r2SCAN molecular dynamics run on initially bare amorphous HfO2, with O replaced by 2 F at 0.8 per nm², recoil ejection of Hf from the surface, kick along the outward normal to the Hf atom, which has 5 Hf-O and 1 Hf-F bonds to the surface and lies 1.08 Å below the highest atom, 1.19 nm² cell at 0 K, one trajectory after a recoil of 19.77 eV, the departing fragment being the kicked atoms with any ligands that hung on them, less any that have broken away (remark: a learned potential made the glass) finished: force pulling the departing fragment back (at 12.97 fs) = 6.10 eV/Å, force pulling the departing fragment back (at 23.71 fs) = 6.05 eV/Å, force pulling the departing fragment back (at 37.94 fs) = 4.90 eV/Å, force pulling the departing fragment back (at 51.05 fs) = 1.01 eV/Å, force pulling the departing fragment back (at 67.38 fs) = 5.45 eV/Å, force pulling the departing fragment back (at 84.94 fs) = 9.48 eV/Å